Computed values

When Cu3 Ge1 O4 (space group Cm) is calculated with HSE06, the calculated band gap is 0.3 eV.
We ran HSE06 on As2 Ba1 Ca1 (space group P-6m2) and found that its calculated band gap is 0.5 eV.
When Sr3MgIrO6 (space group R-3c) is calculated with HSE06, the calculated band gap is 1.4 eV.
We ran r2SCAN+rVV10 on Cs3 Np1 S8 U3 (space group R-3m) and found that its calculated band gap is 0.0 eV.
We ran HSE06 on Ba5Sb2P (space group C2/c) and found that its calculated band gap is 0.1 eV.
When Cd1 F6 Th1 (space group Fm-3m) is calculated with r2SCAN, the calculated band gap is 6.2 eV.
When Cl3 Sn1 Tl1 (space group Cmcm) is calculated with HSE06, the calculated band gap is 2.6 eV.
When CsGdTe4 (space group P4/nbm) is calculated with HSE06, the calculated band gap is 0.8 eV.
When F1 Se1 Y1 (space group R-3m) is calculated with HSE06, the calculated band gap is 2.6 eV.
When C26H38N2 (space group P-1) is calculated with r2SCAN+rVV10, the calculated band gap is 4.0 eV.
When C2H6KO6P (space group P21/c) is calculated with HSE06, the calculated band gap is 7.0 eV.
We ran HSE06 on F1 O3 S1 Tl1 (space group Pnma) and found that its calculated band gap is 6.1 eV.